Simulation summary

Crystal; Space group; Method; Result
NaYP2S6; P-1; r²SCAN; "band gap's slope at 300 K -1.00 meV/K; band gap's zero point shift -250 meV; band gap's shift at 300 K -446 meV; band gap's change from 0 to 300 K -196 meV; mean electronic permittivity 4.90"
orthorhombic MoMg₃N₄; No. 31; r²SCAN; "band gap's slope at 300 K -0.59 meV/K; band gap's zero point shift -437 meV; band gap's shift at 300 K -534 meV; band gap's change from 0 to 300 K -97 meV; mean electronic permittivity 4.90"
antifluorite Na₂Se; No. 225; r²SCAN; "band gap's slope at 300 K -1.03 meV/K; band gap's zero point shift -212 meV; band gap's shift at 300 K -426 meV; band gap's change from 0 to 300 K -214 meV; mean electronic permittivity 3.50"
chalcopyrite ZnSiAs2; I-42d; r²SCAN; "band gap's slope at 300 K (by vibrations at a fixed lattice) -0.32 meV/K; band gap's zero point shift (by vibrations at a fixed lattice) -56 meV; band gap's shift at 300 K (by vibrations at a fixed lattice) -122 meV"
Y2(CN2)3; C2/m; r²SCAN; "band gap's slope at 300 K (by vibrations at a fixed lattice) -0.59 meV/K; band gap's zero point shift (by vibrations at a fixed lattice) -402 meV; band gap's shift at 300 K (by vibrations at a fixed lattice) -497 meV"
Ca2Ta2O7; Fd-3m; r²SCAN; "band gap's slope at 300 K (by thermal expansion) -0.01 meV/K; band gap's zero point shift (by thermal expansion) -2 meV; band gap's shift at 300 K (by thermal expansion) -3 meV"
CuAu-ordered Ga₂AsP; -; r²SCAN; "band gap's slope at 300 K (by thermal expansion) 0.05 meV/K; band gap's zero point shift (by thermal expansion) 15 meV; band gap's shift at 300 K (by thermal expansion) 34 meV"
β-Mg₂Si; -; r²SCAN; "band gap's slope at 300 K (by thermal expansion) 0.05 meV/K; band gap's zero point shift (by thermal expansion) 9 meV; band gap's shift at 300 K (by thermal expansion) 19 meV"
cubic Ga₄SbAs₃; No. 215; r²SCAN; "band gap's slope at 300 K -0.30 meV/K; band gap's zero point shift -46 meV; band gap's shift at 300 K -107 meV; band gap's change from 0 to 300 K -61 meV; mean electronic permittivity 13.00"
orthorhombic Ga₄CaBaO₈; No. 44; r²SCAN; "band gap's slope at 300 K -1.14 meV/K; band gap's zero point shift -489 meV; band gap's shift at 300 K -702 meV; band gap's change from 0 to 300 K -213 meV; mean electronic permittivity 3.30"
half-Heusler SnPtTi; -; r²SCAN; "band gap's slope at 300 K (by vibrations at a fixed lattice) -0.17 meV/K; band gap's zero point shift (by vibrations at a fixed lattice) -29 meV; band gap's shift at 300 K (by vibrations at a fixed lattice) -65 meV"
cubic InAuHf; No. 216; r²SCAN; "band gap's slope at 300 K -0.21 meV/K; band gap's zero point shift -21 meV; band gap's shift at 300 K -69 meV; band gap's change from 0 to 300 K -48 meV; mean electronic permittivity 18.80"
monoclinic GaCuTeSe; No. 9; r²SCAN; "band gap's slope at 300 K (by thermal expansion) -0.14 meV/K; band gap's zero point shift (by thermal expansion) -22 meV; band gap's shift at 300 K (by thermal expansion) -50 meV"
tetragonal In₃AgP₂Se₂; No. 115; r²SCAN; "band gap's slope at 300 K (by thermal expansion) -0.06 meV/K; band gap's zero point shift (by thermal expansion) -13 meV; band gap's shift at 300 K (by thermal expansion) -22 meV"
rock-salt CdS; -; r²SCAN; "band gap's slope at 300 K (by vibrations at a fixed lattice) 0.40 meV/K; band gap's zero point shift (by vibrations at a fixed lattice) -30 meV; band gap's shift at 300 K (by vibrations at a fixed lattice) 77 meV"
pyrite-type SiN₂; -; r²SCAN; "band gap's slope at 300 K -0.42 meV/K; band gap's zero point shift -739 meV; band gap's shift at 300 K -779 meV; band gap's change from 0 to 300 K -40 meV; mean electronic permittivity 5.20"
tetragonal GeTe₂; No. 122; r²SCAN; "band gap's slope at 300 K (by vibrations at a fixed lattice) -0.28 meV/K; band gap's zero point shift (by vibrations at a fixed lattice) -38 meV; band gap's shift at 300 K (by vibrations at a fixed lattice) -104 meV"
monoclinic ZrHfO₄; No. 4; r²SCAN; "band gap's slope at 300 K -0.73 meV/K; band gap's zero point shift -546 meV; band gap's shift at 300 K -658 meV; band gap's change from 0 to 300 K -112 meV; mean electronic permittivity 4.90"
monoclinic Al₃YN₄; No. 8; r²SCAN; "band gap's slope at 300 K -0.75 meV/K; band gap's zero point shift -394 meV; band gap's shift at 300 K -537 meV; band gap's change from 0 to 300 K -143 meV; mean electronic permittivity 5.00"
chalcopyrite CuBSe₂; No. 122; r²SCAN; "band gap's slope at 300 K (by thermal expansion) -0.04 meV/K; band gap's zero point shift (by thermal expansion) 9 meV; band gap's shift at 300 K (by thermal expansion) -5 meV"
monoclinic Mg₅CaS₆; No. 12; r²SCAN; "band gap's slope at 300 K -0.63 meV/K; band gap's zero point shift -227 meV; band gap's shift at 300 K -330 meV; band gap's change from 0 to 300 K -103 meV; mean electronic permittivity 4.90"
BaSrZnP2; Cmc21; r²SCAN; "band gap's slope at 300 K (by thermal expansion) 0.02 meV/K; band gap's zero point shift (by thermal expansion) 4 meV; band gap's shift at 300 K (by thermal expansion) 8 meV"
chalcopyrite AlAgS₂; -; r²SCAN; "band gap's slope at 300 K -0.50 meV/K; band gap's zero point shift -156 meV; band gap's shift at 300 K -245 meV; band gap's change from 0 to 300 K -89 meV; mean electronic permittivity 5.30"
orthorhombic MgB₄; No. 62; r²SCAN; "band gap's slope at 300 K (by thermal expansion) -0.03 meV/K; band gap's zero point shift (by thermal expansion) -15 meV; band gap's shift at 300 K (by thermal expansion) -21 meV"